Simulation summary

When the (010) surface of Ag2PdF4 (space group P21/c) (13.1 Å film) is calculated with DFT-r2SCAN, the IP is 6.10 eV. When a 2D sheet of HfZrV2S8 (space group C2/m) (2 layers) is calculated with HSE06+D3(BJ), the IP is 6.69 eV. We ran DFT-PBEsol on a (11-20) slab of InAl3P3Sb (space group R3m) (4.1 Å film) and found that its IP is 5.65 eV. When the (010) surface of GaAlPSb (space group Cm) (8.2 Å film) is calculated with HISS, the IP is 5.46 eV. We ran HISS+SOC on a (1 0 0) slab of Sr2Ca2SbBiO (space group I4mm) (4.8 Å film) and found that its IP is 3.09 eV. When the (11-20) surface of ZnInPS (space group R3m) (12.0 Å film) is calculated with DFT (LDA), the IP is 5.63 eV. When a (11-20) slab of ScTlGeCl6 (space group P312) (6.7 Å film) is calculated with DFT (LDA), the IP is 7.06 eV. When a (1 0 0) slab of YCuS2 (space group Pnma) (13.3 Å film) is calculated with SOGGA, the IP is 5.40 eV. We ran HSEsol on a (0 1 0) slab of Ca2NiWO6 (space group P2_1/c) (8.3 Å film) and found that its IP is 6.45 eV. When the (11-20) surface of HgAsP (space group R3m) (8.7 Å film) is calculated with optB88-vdW, the IP is 4.81 eV. We ran HSEsol on a sheet of CoTeI (space group C2/m) (2 layers) and found that its IP is 5.44 eV. We ran vdW-DF-cx on a (0 1 0) slab of NaAuSe2 (space group P2_1/c) (12.5 Å film) and found that its IP is 4.64 eV. We ran DFT (LDA) on a (1 0 0) slab of Cs2SnCl4Br2 (space group I4/mmm) (15.0 Å film) and found that its IP is 6.90 eV. When the (101) surface of Rb2OsO4 (space group I-42m) (5.1 Å film) is calculated with MS1, the IP is 3.38 eV. When a (0 0 1) slab of lapieite (CuNiSbS3) (12.1 Å film) is calculated with DFT-r2SCAN, the IP is 5.14 eV. We ran DFT-r2SCAN on a (1 1 0) slab of KTaN2 (space group I-42d) (6.1 Å film) and found that its IP is 3.53 eV. We ran DFT-r2SCAN on the (100) surface of ScCuSSe (space group C2/m) (12.4 Å film) and found that its IP is 4.88 eV. We ran r²SCAN+D3(BJ) on a 2D sheet of TiSn2S6 (space group P-31m) (2 layers) and found that its IP is 7.08 eV. When a (0 1 0) slab of Mg6SSe5 (space group C2/m) (11.5 Å film) is calculated with DFT-HSE06, the IP is 5.57 eV. We ran DFT (LDA) on a 2D sheet of ordered PtS0.75Se1.25 (space group Pm) (2 layers) (remark: doubtful) and found that its IP is 5.32 eV. We ran DFT-r2SCAN on a (1 0 1) slab of Cs2TeCl4I2 (space group I4/mmm) (6.3 Å film) and found that its IP is 6.05 eV. We ran BEEF-vdW on a (11-20) slab of CdHg3ZnTe5 (space group R3m) (6.8 Å film) and found that its IP is 5.26 eV. When a (0 1 0) slab of Fr2Tl3I5 (space group C2/m) (7.6 Å film) is calculated with DFT-HSE06, the IP is 5.19 eV. We ran r²SCAN+D3(BJ) on a 2D sheet of PtSSe (space group Pm) (1 layer) and found that its IP is 6.13 eV. We ran DFT-HSE06 on a (0 1 0) slab of elemental silicon (Si) (space group P2_1/m) (5.8 Å film, hydrogen-capped) and found that its IP is 5.72 eV. When a (1 0 0) slab of sodium chromate(VI) (Na2CrO4) (space group I-42m) (8.3 Å film) is calculated with DFT-PBEsol, the IP is 6.87 eV. As measured, MoTe2 (P63/mmc) has an ionisation energy of 4.9 eV ((0001) face, photoemission). We ran DFT-PBEsol on a 2D sheet of molybdenum(IV) telluride (MoTe2) (space group P-6m2) (4 layers) and found that its IP is 4.96 eV. We ran DFT-HSE06 on a (1 1 0) slab of In2AsBi (space group I-42d) (4.6 Å film) and found that its IP is 5.04 eV. When the (111) surface of Na2PdH6 (space group Fm-3m) (16.7 Å film) is calculated with WC, the IP is 5.69 eV. When the (100) surface of In2AlPSb2 (space group I-4m2) (4.4 Å film) is calculated with DFT-HSE06, the IP is 5.21 eV. We ran DFT-r2SCAN on the (001) surface of RhTaO4 (space group P2/c) (5.1 Å film) and found that its IP is 5.91 eV. We ran DFT-HSE06 on a (1 0 0) slab of InAlAsSb (space group Pmn2_1) (15.1 Å film) and found that its IP is 5.29 eV.